The (110) surface of AuAgZn2 (Fm-3m) (8.8 Å film) was studied in GGA-PBEsol, where its density of states within about 0.2 eV of the Fermi level equals 0.297 states/eV per atom.